Simulation summary

Q: What does optB86b-vdW give for Cd substituting for In in Sc3InO2 (space group Pmmn) (1 in 4)?
A: The density of states within about 0.4 eV of the Fermi level is 0.354 states/eV per atom.

Task: estimate the DFT (PBEsol) result for Sr substituting for La in NiVLaP$_{2}$ (space group I-4m2, #119) (site fraction 1/5).
Answer: density of states within about 0.4 eV of the Fermi level 0.744 states/eV per atom, spin polarisation near the Fermi level 7.75 %, net spin moment of the cell 5.768 μB and largest spin moment on one atom 0.850 μB

Task: estimate the r2SCAN+SOC result for NiNbB (space group P-62m, #189) (remark: doubtful: the average over energy may be far from the value at the Fermi level itself, and can even change the other way).
Answer: density of states within about 0.4 eV of the Fermi level 0.537 states/eV per atom

Task: estimate the DFT (r2SCAN) result for C substituting for B (site 2 of 2) in NiCo$_{5}$B$_{2}$ (space group Pmn2$_{1}$, #31) (site fraction 1/8).
Answer: density of states within about 0.4 eV of the Fermi level 0.784 states/eV per atom, spin polarisation near the Fermi level -61.34 %, net spin moment of the cell 30.04 μB and largest spin moment on one atom 1.607 μB

Task: estimate the DFT (r2SCAN) result for Zr substituting for vanadium in VMg$_{2}$O$_{4}$ (space group Fd-3m, #227) (site fraction 1/4).
Answer: density of states within about 0.4 eV of the Fermi level 0.177 states/eV per atom, spin polarisation near the Fermi level 99.97 %, net spin moment of the cell 3 μB and largest spin moment on one atom 0.891 μB

Q: What does LAK give for Ag substituting for Rh (site 1 of 2) in Rh$_{2}$Sr (space group P6$_{3}$/mmc, #194) (Ag doping level: 12.5%)?
A: The density of states within about 0.4 eV of the Fermi level is 0.873 states/eV per atom.

Q: What does optB88-vdW give for Ga$_{3}$PdRh$_{2}$Sc$_{3}$ (space group P31m, #157)?
A: The density of states within about 0.4 eV of the Fermi level is 0.677 states/eV per atom.

Task: estimate the DFT (PBEsol) result for Zn substituting for Al in AlHf$_{2}$Ge$_{4}$ (space group P-4m2, #115) (Zn doping level: 12.5%).
Answer: density of states within about 0.4 eV of the Fermi level 0.268 states/eV per atom

Task: estimate the LDA (VWN) result for Ag substituting for Fe (site 1 of 3) in Co$_{7}$Fe$_{6}$Mn (space group P2/m, #10) (Ag doping level: 16.7%).
Answer: density of states within about 0.4 eV of the Fermi level 1.135 states/eV per atom, spin polarisation near the Fermi level -38.53 %, net spin moment of the cell 26.89 μB and largest spin moment on one atom 2.551 μB

Task: estimate the HISS result for Al substituting for Mg (next to 3 Ca, 1 Mg and 12 Zn) in Zn$_{8}$Mg$_{3}$Ca (space group Cm, #8) (site fraction 1/9).
Answer: density of states within about 0.4 eV of the Fermi level 0.251 states/eV per atom

Task: estimate the DFT (r2SCAN) result for O substituting for N in Ti$_{4}$C$_{3}$N (space group Pm-3m, #221) (site fraction 1/4).
Answer: density of states within about 0.4 eV of the Fermi level 0.241 states/eV per atom

Q: What does hybrid DFT (HSE06) give for Pb substituting for Mg in MgRh2 (space group Fd-3m) (25% Pb)?
A: The density of states within about 0.4 eV of the Fermi level is 0.603 states/eV per atom.